First-principles data

[HSE06 hybrid DFT] HfO2/SiO2 on Si(001) (model 2), O atom (bonded to 2 Si at 1.62 to 1.70 Å with an angle of 129°; 3.3 Å from the defect's centre; 1.1 Å into the amorphous SiO2 from the Si/SiO2 interface at the channel's lower face) at a Si dangling bond (backed by three Si) (charge -1; 0.3 Å into the Si from the Si/SiO2 interface at the channel's lower face) in a stack (remark: one small model of the interface): intrinsic-atomic-orbital (IAO) charge of O (ground state) = -0.90 e
[HSE06 hybrid DFT] model 2 of an amorphous SiO2 film on amorphous InGaZnO4, O atom (bonded to 1 Ga at 1.89 Å, 1 Zn at 2.19 Å and 2 In at 2.22 to 2.25 Å; 6.9 Å into the amorphous InGaZnO4 from the interface) in a stack (remark: one small model of the interface): intrinsic-atomic-orbital (IAO) charge of O (ground state) = -0.90 e
[HSE06 hybrid DFT] Si(001)–SiO2 interface model 2, O atom (bonded to 2 Si at 1.64 Å with an angle of 158°; 3.9 Å from the defect's centre; 2.5 Å into the amorphous SiO2 from the interface) at a regular Si-Si bond with added H and OH (charge 0; 0.6 Å into the Si from the interface) in a stack (remark: one small model of the interface): intrinsic-atomic-orbital (IAO) charge of O (ground state) = -0.92 e
[HSE06 hybrid DFT] a-HfO2 on a-SiO2, O atom (bonded to 2 Si at 1.62 to 1.69 Å and 1 Hf at 2.40 Å; 2.5 Å from the defect's centre; 0.8 Å into the amorphous SiO2 from the interface) at an O vacancy with added F (charge +1; 0.1 Å into the amorphous HfO2 from the interface) in a stack (remark: one small model of the interface): intrinsic-atomic-orbital (IAO) charge of O (ground state) = -0.89 e